| crystal | space group | method | result |
|---|---|---|---|
| α-moly disilicide | No. 139 | HSE06 | computed E_gap 0.0 eV |
| CdCs2Hg2SSe3 | No. 12 | HSE06 | computed minimum vertical gap between the valence and conduction bands 2.34 eV; computed E_g (with SOC) 2.29 eV |
| Ag2Li4Te3 | No. 164 | r2SCAN+D4 | V/N 23 Å3/atom |
| ErRu4ScZr2 (112) | No. 123 | r²SCAN | work function Φ 4.0 eV |
| Pd3Zn4 | I4/mmm | r²SCAN | V/N 14 Å3/atom |
| ScAlO3 (scandium orthoaluminate) | No. 194 | HSE06 | magnetic moment per atom 0.0 μB/atom |
| B8Ba4Br2INaO18Y2 | No. 102 | r²SCAN | low-frequency dielectric constant 10 |
| Cr2GeO11Ti3 | No. 2 | r2SCAN+U | magnetic moment per atom 0.0 μB/atom |